Task: estimate the r2SCAN meta-GGA result for ordered Mg0.5Hg0.25Cd0.25S in I-42m (at T = 300 K).
Answer: median speed of heat-carrying phonons along the highest-κ direction 2.1 km/s and median τ_ph (heat carriers, highest-κ direction) 5.4 ps

Q: What does r2SCAN meta-GGA give for Sr2LaSbO6 in P21/c?
A: The Sr root mean square displacement (1D RMSD) at 0 K is 0.042 Å, the La root mean square displacement (1D RMSD) at 0 K is 0.032 Å, the Sb root mean square displacement (1D RMSD) at 0 K is 0.029 Å and the O root mean square displacement (1D RMSD) at 0 K is 0.061 Å.

Task: estimate the r2SCAN meta-GGA result for KLiYF5 (potassium lithium yttrium fluoride) in P21/c (at T = 300 K).
Answer: median mean free path of heat carriers 13 nm, median v_g of heat-carrying phonons 2.6 km/s and median relaxation time of heat-carrying phonons 4.4 ps

Task: estimate the r2SCAN meta-GGA result for Pd9Si2 in Pnma.
Answer: average on-site force constant of Pd 136 N/m and average on-site force constant of Si 139 N/m

Task: estimate the r2SCAN and PBEsol+U result for CoGa2S4 in I-4.
Answer: strongest IR peak position 329 cm⁻¹, maximum IR mode intensity 1203 km/mol, total IR intensity 1904 km/mol and highest LO frequency of the IR-active modes 385 cm⁻¹

Q: What does r2SCAN+rVV10 give for ordered W0.75Mo0.25Se0.5S1.5 in P3m1 (at T = 600 K)?
A: The cubic force at classical thermal amplitudes (% of harmonic) is 17, the percentage contribution of four-phonon processes to the scattering of heat-carrying phonons is 7 and the coherences' conductivity κ_C as a percentage of total lattice thermal conductivity is 0.00.

Task: estimate the r2SCAN meta-GGA result for parakeldyshite (Na2ZrSi2O7) in P-1.
Answer: Na root mean square displacement (1D RMSD) at 298 K 0.133 Å, Zr root mean square displacement (1D RMSD) at 298 K 0.066 Å, Si root mean square displacement (1D RMSD) at 298 K 0.068 Å and O root mean square displacement (1D RMSD) at 298 K 0.095 Å

Q: What does r2SCAN meta-GGA give for RuAsP in Pmn21 (at 600 K)?
A: The κ_L is 15 W/m·K, the monoisotopic lattice thermal conductivity is 16 W/m·K, the lattice thermal conductivity at a grain size of 100 nm is 10 W/m·K, the lattice contribution to the thermal diffusivity is 6.1 mm²/s, the ρc_v is 2.55 MJ/(m³ K) and the anharmonic linewidth/frequency (heat-capacity-weighted, %) is 0.83.